Q: What does optB88-vdW//rev-vdW-DF2 give for the reaction Ni(iPr-amd)2* → Ni(CH3CH(CH3)NC(CH2)NCH(CH3)CH3)(iPr-amd)* + H* on Ni/Si-terminated NiSi(111) precovered with 7.8 Ni per nm² (1.54 nm² cell, iPr-amd: N,N'-diisopropylacetamidinate) (remark: the same calculation in rev-vdW-DF2 missed its lab check on clean surfaces' barriers; the surface itself rearranges; close to its periodic image, so may depend on the cell's size)?
A: The barrier height from the adsorbed reactant to the transition state is 0.79 eV and the apparent activation barrier, referenced to the gas-phase reactant is -3.76 eV.